PBEsol predicts that AgMg<sub>2</sub>O<sub>6</sub>I (space group R3) (R3 order with 25% unlike pairs) has a volume of 11.2 Å³ per atom. HSE06 predicts that PbHfS3 (space group R3c) (-1.6% biaxial strain in the (0001) plane) has a theoretical smallest direct gap of 1.983 eV, a hole mass (harmonic mean over directions) of 0.618 m_e, an energy relative to the unstrained cell of 5.717 meV/atom and a mean in-plane stress, positive in tension of -2.354 GPa. TASK predicts that C<sub>20</sub>H<sub>10</sub>N<sub>2</sub> (space group P-1) (at 3 GPa) has a hole mass (harmonic mean over directions) of 2.157 m_e. LDA predicts that stannite SnHgCu<sub>2</sub>S<sub>4</sub> (at 4 GPa) has a volume of 19.4 Å³ per atom.